Relaxed structures from a DFT study of NH3 adsorbed on Ir(111) precovered with 6.8 CN per nm²

They can include metastable forms and reference structures, such as a clean host or a free molecule. Learned potentials proposed many of the starting structures, and made any amorphous part.

A slab (C7H3Ir96N8), relaxed in rev-vdW-DF2 with the first 64 atoms held:
114
Lattice="10.9144 0 0 -5.4572 9.4522 0 0 0 27.5" pbc="T T F"
Ir 1.364 0.788 6
Ir 4.093 0.788 6
Ir 6.822 0.788 6
Ir 9.55 0.788 6
Ir 0 3.151 6
Ir 2.729 3.151 6
Ir 5.457 3.151 6
Ir 8.186 3.151 6
Ir -1.364 5.514 6
Ir 1.364 5.514 6
Ir 4.093 5.514 6
Ir 6.822 5.514 6
Ir -2.729 7.877 6
Ir 0 7.877 6
Ir 2.729 7.877 6
Ir 5.457 7.877 6
Ir 0 0 8.228
Ir 2.729 0 8.228
Ir 5.457 0 8.228
Ir 8.186 0 8.228
Ir -1.364 2.363 8.228
Ir 1.364 2.363 8.228
Ir 4.093 2.363 8.228
Ir 6.822 2.363 8.228
Ir -2.729 4.726 8.228
Ir 0 4.726 8.228
Ir 2.729 4.726 8.228
Ir 5.457 4.726 8.228
Ir -4.093 7.089 8.228
Ir -1.364 7.089 8.228
Ir 1.364 7.089 8.228
Ir 4.093 7.089 8.228
Ir 0 1.575 10.456
Ir 2.729 1.575 10.456
Ir 5.457 1.575 10.456
Ir 8.186 1.575 10.456
Ir -1.364 3.938 10.456
Ir 1.364 3.938 10.456
Ir 4.093 3.938 10.456
Ir 6.822 3.938 10.456
Ir -2.729 6.301 10.456
Ir 0 6.301 10.456
Ir 2.729 6.301 10.456
Ir 5.457 6.301 10.456
Ir -4.093 8.665 10.456
Ir -1.364 8.665 10.456
Ir 1.364 8.665 10.456
Ir 4.093 8.665 10.456
Ir 1.364 0.788 12.684
Ir 4.093 0.788 12.684
Ir 6.822 0.788 12.684
Ir 9.55 0.788 12.684
Ir 0 3.151 12.684
Ir 2.729 3.151 12.684
Ir 5.457 3.151 12.684
Ir 8.186 3.151 12.684
Ir -1.364 5.514 12.684
Ir 1.364 5.514 12.684
Ir 4.093 5.514 12.684
Ir 6.822 5.514 12.684
Ir -2.729 7.877 12.684
Ir 0 7.877 12.684
Ir 2.729 7.877 12.684
Ir 5.457 7.877 12.684
Ir 2.739 0.002 14.889
Ir 5.468 0.009 14.939
Ir 10.901 0.002 14.899
Ir 6.837 2.34 14.936
Ir 1.354 2.379 14.918
Ir 4.086 2.351 14.921
Ir 9.544 2.355 14.948
Ir -2.724 4.726 14.921
Ir 0.01 4.711 14.902
Ir 2.75 4.716 14.907
Ir 5.467 4.729 14.904
Ir -1.341 7.087 14.875
Ir 1.378 7.09 14.894
Ir 4.083 7.077 14.907
Ir 6.824 7.08 14.893
Ir 2.736 9.447 14.957
Ir -0.002 6.29 17.021
Ir -4.089 8.656 16.999
Ir 2.748 1.548 17.105
Ir 5.472 1.522 17.123
Ir 1.362 3.929 17.098
Ir 4.131 3.919 17.119
Ir 6.857 3.965 17.055
Ir -2.725 6.274 17.11
Ir 2.729 6.275 17.119
Ir -1.351 8.656 17.137
Ir 4.088 8.65 17.105
Ir -0.003 1.571 17.153
Ir 8.213 1.556 17.195
Ir -1.368 3.956 17.171
Ir 5.49 6.271 17.173
Ir 1.355 8.637 17.168
C 1.144 1.373 18.727
C 4.844 3.035 18.715
C 2.118 5.346 18.735
C 5.028 7.351 18.74
C -2.059 7.762 18.727
C -1.375 4.057 19.119
C 1.227 8.42 19.106
N 8.223 1.423 19.314
N 2.163 1.296 19.361
N 5.389 2.206 19.393
N 1.623 4.47 19.389
N -2.638 6.932 19.377
N 4.556 8.266 19.362
H 8.685 0.556 19.628
H 7.254 1.418 19.671
H 8.711 2.232 19.741
N -1.446 4.012 20.29
N 1.16 8.305 20.272

A slab (C7H3Ir96N8), relaxed in rev-vdW-DF2 with the first 64 atoms held:
114
Lattice="10.9144 0 0 -5.4572 9.4522 0 0 0 27.5" pbc="T T F"
Ir 1.364 0.788 6
Ir 4.093 0.788 6
Ir 6.822 0.788 6
Ir 9.55 0.788 6
Ir 0 3.151 6
Ir 2.729 3.151 6
Ir 5.457 3.151 6
Ir 8.186 3.151 6
Ir -1.364 5.514 6
Ir 1.364 5.514 6
Ir 4.093 5.514 6
Ir 6.822 5.514 6
Ir -2.729 7.877 6
Ir 0 7.877 6
Ir 2.729 7.877 6
Ir 5.457 7.877 6
Ir 0 0 8.228
Ir 2.729 0 8.228
Ir 5.457 0 8.228
Ir 8.186 0 8.228
Ir -1.364 2.363 8.228
Ir 1.364 2.363 8.228
Ir 4.093 2.363 8.228
Ir 6.822 2.363 8.228
Ir -2.729 4.726 8.228
Ir 0 4.726 8.228
Ir 2.729 4.726 8.228
Ir 5.457 4.726 8.228
Ir -4.093 7.089 8.228
Ir -1.364 7.089 8.228
Ir 1.364 7.089 8.228
Ir 4.093 7.089 8.228
Ir 0 1.575 10.456
Ir 2.729 1.575 10.456
Ir 5.457 1.575 10.456
Ir 8.186 1.575 10.456
Ir -1.364 3.938 10.456
Ir 1.364 3.938 10.456
Ir 4.093 3.938 10.456
Ir 6.822 3.938 10.456
Ir -2.729 6.301 10.456
Ir 0 6.301 10.456
Ir 2.729 6.301 10.456
Ir 5.457 6.301 10.456
Ir -4.093 8.665 10.456
Ir -1.364 8.665 10.456
Ir 1.364 8.665 10.456
Ir 4.093 8.665 10.456
Ir 1.364 0.788 12.684
Ir 4.093 0.788 12.684
Ir 6.822 0.788 12.684
Ir 9.55 0.788 12.684
Ir 0 3.151 12.684
Ir 2.729 3.151 12.684
Ir 5.457 3.151 12.684
Ir 8.186 3.151 12.684
Ir -1.364 5.514 12.684
Ir 1.364 5.514 12.684
Ir 4.093 5.514 12.684
Ir 6.822 5.514 12.684
Ir -2.729 7.877 12.684
Ir 0 7.877 12.684
Ir 2.729 7.877 12.684
Ir 5.457 7.877 12.684
Ir 2.737 0.006 14.887
Ir 5.467 0.008 14.927
Ir 10.898 0.008 14.899
Ir 4.09 2.347 14.92
Ir 6.838 2.345 14.93
Ir 1.353 2.383 14.921
Ir -2.726 4.725 14.923
Ir 0.005 4.716 14.902
Ir 2.75 4.716 14.916
Ir 5.462 4.732 14.909
Ir -1.345 7.094 14.876
Ir 1.374 7.097 14.894
Ir 4.08 7.083 14.907
Ir 6.823 7.083 14.89
Ir 8.188 0 14.956
Ir 9.544 2.359 14.952
Ir -0.012 6.3 17.019
Ir -4.094 8.664 16.996
Ir 2.744 1.564 17.106
Ir 1.356 3.94 17.099
Ir 4.116 3.946 17.086
Ir 6.849 3.974 17.058
Ir -2.736 6.279 17.109
Ir 2.72 6.295 17.124
Ir -1.361 8.666 17.13
Ir 4.082 8.659 17.105
Ir 5.465 1.547 17.155
Ir -0.004 1.578 17.157
Ir 8.211 1.563 17.198
Ir -1.37 3.964 17.175
Ir 5.48 6.283 17.167
Ir 1.341 8.653 17.164
C 1.144 1.392 18.732
C 5.096 2.669 18.719
C 2.083 5.373 18.731
C 5.022 7.356 18.741
C -2.077 7.776 18.72
C -1.407 4.074 19.122
C 1.172 8.489 19.106
N 8.253 1.423 19.325
N 2.168 1.322 19.36
N 4.696 3.6 19.367
N 1.578 4.488 19.367
N -2.657 6.951 19.374
N 4.557 8.276 19.361
H 8.887 0.661 19.613
H 7.33 1.175 19.704
H 8.58 2.304 19.764
N -1.51 4.032 20.291
N 1.068 8.452 20.274

A slab (C7H3Ir96N8), relaxed in rev-vdW-DF2 with the first 64 atoms held:
114
Lattice="10.9144 0 0 -5.4572 9.4522 0 0 0 27.5" pbc="T T F"
Ir 1.364 0.788 6
Ir 4.093 0.788 6
Ir 6.822 0.788 6
Ir 9.55 0.788 6
Ir 0 3.151 6
Ir 2.729 3.151 6
Ir 5.457 3.151 6
Ir 8.186 3.151 6
Ir -1.364 5.514 6
Ir 1.364 5.514 6
Ir 4.093 5.514 6
Ir 6.822 5.514 6
Ir -2.729 7.877 6
Ir 0 7.877 6
Ir 2.729 7.877 6
Ir 5.457 7.877 6
Ir 0 0 8.228
Ir 2.729 0 8.228
Ir 5.457 0 8.228
Ir 8.186 0 8.228
Ir -1.364 2.363 8.228
Ir 1.364 2.363 8.228
Ir 4.093 2.363 8.228
Ir 6.822 2.363 8.228
Ir -2.729 4.726 8.228
Ir 0 4.726 8.228
Ir 2.729 4.726 8.228
Ir 5.457 4.726 8.228
Ir -4.093 7.089 8.228
Ir -1.364 7.089 8.228
Ir 1.364 7.089 8.228
Ir 4.093 7.089 8.228
Ir 0 1.575 10.456
Ir 2.729 1.575 10.456
Ir 5.457 1.575 10.456
Ir 8.186 1.575 10.456
Ir -1.364 3.938 10.456
Ir 1.364 3.938 10.456
Ir 4.093 3.938 10.456
Ir 6.822 3.938 10.456
Ir -2.729 6.301 10.456
Ir 0 6.301 10.456
Ir 2.729 6.301 10.456
Ir 5.457 6.301 10.456
Ir -4.093 8.665 10.456
Ir -1.364 8.665 10.456
Ir 1.364 8.665 10.456
Ir 4.093 8.665 10.456
Ir 1.364 0.788 12.684
Ir 4.093 0.788 12.684
Ir 6.822 0.788 12.684
Ir 9.55 0.788 12.684
Ir 0 3.151 12.684
Ir 2.729 3.151 12.684
Ir 5.457 3.151 12.684
Ir 8.186 3.151 12.684
Ir -1.364 5.514 12.684
Ir 1.364 5.514 12.684
Ir 4.093 5.514 12.684
Ir 6.822 5.514 12.684
Ir -2.729 7.877 12.684
Ir 0 7.877 12.684
Ir 2.729 7.877 12.684
Ir 5.457 7.877 12.684
Ir 2.733 0.002 14.883
Ir 5.457 0.014 14.944
Ir 10.898 0.012 14.906
Ir 4.095 2.346 14.909
Ir 1.355 2.376 14.904
Ir 6.84 2.354 14.939
Ir -0.014 4.717 14.894
Ir 2.734 4.717 14.879
Ir 5.465 4.732 14.905
Ir 8.176 4.722 14.948
Ir -4.086 7.079 14.887
Ir -1.357 7.085 14.884
Ir 1.368 7.098 14.902
Ir 4.076 7.085 14.912
Ir 8.18 0.005 14.96
Ir 9.542 2.361 14.961
Ir 4.08 3.942 17.025
Ir -0.008 6.298 17.021
Ir -4.1 8.664 16.996
Ir 5.409 1.539 17.125
Ir -0.011 1.591 17.114
Ir 1.361 3.955 17.112
Ir -2.748 6.272 17.116
Ir 2.715 6.299 17.093
Ir -1.363 8.665 17.147
Ir 4.081 8.665 17.105
Ir 8.218 1.546 17.195
Ir 2.737 1.571 17.16
Ir -1.368 3.962 17.17
Ir 6.809 3.973 17.159
Ir 5.456 6.288 17.164
Ir 1.34 8.643 17.171
C 1.602 1.452 18.744
C 5.953 3.12 18.695
C 1.973 4.862 18.736
C 5.01 7.358 18.736
C -2.09 7.769 18.723
C -1.276 4.108 19.114
C 1.177 8.518 19.113
N 8.342 1.421 19.319
N 4.519 8.271 19.346
N 0.573 1.415 19.365
N 5.398 2.299 19.38
N 2.541 5.67 19.416
N -2.679 6.943 19.37
H 8.997 0.672 19.596
H 7.429 1.187 19.734
H 8.688 2.304 19.732
N -1.258 4.117 20.288
N 1.069 8.519 20.282

A slab (C7H3Ir96N8), relaxed in rev-vdW-DF2 with the first 64 atoms held:
114
Lattice="10.9144 0 0 -5.4572 9.4522 0 0 0 27.5" pbc="T T F"
Ir 1.364 0.788 6
Ir 4.093 0.788 6
Ir 6.822 0.788 6
Ir 9.55 0.788 6
Ir 0 3.151 6
Ir 2.729 3.151 6
Ir 5.457 3.151 6
Ir 8.186 3.151 6
Ir -1.364 5.514 6
Ir 1.364 5.514 6
Ir 4.093 5.514 6
Ir 6.822 5.514 6
Ir -2.729 7.877 6
Ir 0 7.877 6
Ir 2.729 7.877 6
Ir 5.457 7.877 6
Ir 0 0 8.228
Ir 2.729 0 8.228
Ir 5.457 0 8.228
Ir 8.186 0 8.228
Ir -1.364 2.363 8.228
Ir 1.364 2.363 8.228
Ir 4.093 2.363 8.228
Ir 6.822 2.363 8.228
Ir -2.729 4.726 8.228
Ir 0 4.726 8.228
Ir 2.729 4.726 8.228
Ir 5.457 4.726 8.228
Ir -4.093 7.089 8.228
Ir -1.364 7.089 8.228
Ir 1.364 7.089 8.228
Ir 4.093 7.089 8.228
Ir 0 1.575 10.456
Ir 2.729 1.575 10.456
Ir 5.457 1.575 10.456
Ir 8.186 1.575 10.456
Ir -1.364 3.938 10.456
Ir 1.364 3.938 10.456
Ir 4.093 3.938 10.456
Ir 6.822 3.938 10.456
Ir -2.729 6.301 10.456
Ir 0 6.301 10.456
Ir 2.729 6.301 10.456
Ir 5.457 6.301 10.456
Ir -4.093 8.665 10.456
Ir -1.364 8.665 10.456
Ir 1.364 8.665 10.456
Ir 4.093 8.665 10.456
Ir 1.364 0.788 12.684
Ir 4.093 0.788 12.684
Ir 6.822 0.788 12.684
Ir 9.55 0.788 12.684
Ir 0 3.151 12.684
Ir 2.729 3.151 12.684
Ir 5.457 3.151 12.684
Ir 8.186 3.151 12.684
Ir -1.364 5.514 12.684
Ir 1.364 5.514 12.684
Ir 4.093 5.514 12.684
Ir 6.822 5.514 12.684
Ir -2.729 7.877 12.684
Ir 0 7.877 12.684
Ir 2.729 7.877 12.684
Ir 5.457 7.877 12.684
Ir 5.455 0.002 14.906
Ir 10.905 0.001 14.893
Ir 1.372 2.377 14.923
Ir 4.095 2.356 14.903
Ir 6.836 2.358 14.932
Ir 9.538 2.363 14.927
Ir 0.009 4.707 14.916
Ir 2.749 4.719 14.907
Ir 5.461 4.735 14.914
Ir -1.35 7.079 14.88
Ir 1.373 7.087 14.89
Ir 4.082 7.081 14.906
Ir 6.829 7.073 14.9
Ir -2.726 9.449 14.893
Ir 8.178 4.72 14.96
Ir 2.729 9.449 14.957
Ir 5.447 1.519 17.05
Ir -0.004 6.295 17.023
Ir -4.104 8.704 17.018
Ir 0.016 1.573 17.054
Ir 1.375 3.903 17.12
Ir 4.108 3.905 17.111
Ir 6.857 3.944 17.125
Ir -2.727 6.279 17.111
Ir 2.716 6.301 17.115
Ir 5.476 6.306 17.144
Ir -1.356 8.664 17.14
Ir 4.089 8.684 17.112
Ir 2.72 1.553 17.184
Ir 8.204 1.553 17.194
Ir -1.352 3.94 17.176
Ir 1.338 8.65 17.164
C 5.221 3.716 18.712
C 2.119 5.371 18.731
C 5.067 7.398 18.724
C -2.05 7.746 18.723
C 2.642 1.43 19.131
C -1.295 4.043 19.123
C 1.216 8.483 19.106
N 8.256 1.525 19.32
N 4.627 8.329 19.349
N 6.208 3.642 19.392
N 1.642 4.477 19.376
N -2.63 6.905 19.359
H 7.909 0.632 19.707
H 9.202 1.687 19.686
H 7.663 2.291 19.687
N 2.591 1.31 20.297
N -1.307 4.039 20.296
N 1.185 8.434 20.279

A slab (C7Ir96N7), relaxed in rev-vdW-DF2 with the first 64 atoms held:
110
Lattice="10.9144 0 0 -5.4572 9.4522 0 0 0 27.5" pbc="T T F"
Ir 1.364 0.788 6
Ir 4.093 0.788 6
Ir 6.822 0.788 6
Ir 9.55 0.788 6
Ir 0 3.151 6
Ir 2.729 3.151 6
Ir 5.457 3.151 6
Ir 8.186 3.151 6
Ir -1.364 5.514 6
Ir 1.364 5.514 6
Ir 4.093 5.514 6
Ir 6.822 5.514 6
Ir -2.729 7.877 6
Ir 0 7.877 6
Ir 2.729 7.877 6
Ir 5.457 7.877 6
Ir 0 0 8.228
Ir 2.729 0 8.228
Ir 5.457 0 8.228
Ir 8.186 0 8.228
Ir -1.364 2.363 8.228
Ir 1.364 2.363 8.228
Ir 4.093 2.363 8.228
Ir 6.822 2.363 8.228
Ir -2.729 4.726 8.228
Ir 0 4.726 8.228
Ir 2.729 4.726 8.228
Ir 5.457 4.726 8.228
Ir -4.093 7.089 8.228
Ir -1.364 7.089 8.228
Ir 1.364 7.089 8.228
Ir 4.093 7.089 8.228
Ir 0 1.575 10.456
Ir 2.729 1.575 10.456
Ir 5.457 1.575 10.456
Ir 8.186 1.575 10.456
Ir -1.364 3.938 10.456
Ir 1.364 3.938 10.456
Ir 4.093 3.938 10.456
Ir 6.822 3.938 10.456
Ir -2.729 6.301 10.456
Ir 0 6.301 10.456
Ir 2.729 6.301 10.456
Ir 5.457 6.301 10.456
Ir -4.093 8.665 10.456
Ir -1.364 8.665 10.456
Ir 1.364 8.665 10.456
Ir 4.093 8.665 10.456
Ir 1.364 0.788 12.684
Ir 4.093 0.788 12.684
Ir 6.822 0.788 12.684
Ir 9.55 0.788 12.684
Ir 0 3.151 12.684
Ir 2.729 3.151 12.684
Ir 5.457 3.151 12.684
Ir 8.186 3.151 12.684
Ir -1.364 5.514 12.684
Ir 1.364 5.514 12.684
Ir 4.093 5.514 12.684
Ir 6.822 5.514 12.684
Ir -2.729 7.877 12.684
Ir 0 7.877 12.684
Ir 2.729 7.877 12.684
Ir 5.457 7.877 12.684
Ir 5.466 0.006 14.95
Ir 6.828 2.336 14.925
Ir -1.358 2.352 14.91
Ir 1.361 2.379 14.916
Ir 4.084 2.351 14.925
Ir -2.726 4.729 14.911
Ir 0.005 4.713 14.908
Ir 2.744 4.72 14.909
Ir 5.463 4.729 14.896
Ir -1.342 7.088 14.881
Ir 1.374 7.096 14.903
Ir 4.078 7.077 14.913
Ir 6.821 7.084 14.896
Ir 5.447 9.444 14.896
Ir -2.715 9.451 14.895
Ir 2.734 9.446 14.969
Ir 6.825 3.978 17.036
Ir -0.013 6.277 17.029
Ir -4.085 8.65 17.005
Ir 2.748 1.549 17.105
Ir 5.466 1.526 17.138
Ir 8.205 1.54 17.131
Ir 0.012 1.555 17.123
Ir 1.349 3.927 17.099
Ir 4.124 3.924 17.127
Ir -2.722 6.269 17.119
Ir 2.726 6.275 17.13
Ir 4.078 8.653 17.127
Ir -1.367 3.954 17.157
Ir 5.487 6.27 17.165
Ir -1.352 8.65 17.154
Ir 1.365 8.656 17.191
C 1.139 1.359 18.717
C 4.805 3.017 18.727
C 8.898 3.02 18.748
C 2.04 5.37 18.732
C 5.071 7.359 18.733
C -1.966 7.695 18.75
C 1.307 8.499 19.136
N 2.147 1.282 19.367
N 8.386 2.128 19.373
N 5.325 2.155 19.383
N 1.47 4.527 19.372
N -2.466 6.804 19.384
N 4.634 8.282 19.37
N 1.242 8.329 20.295
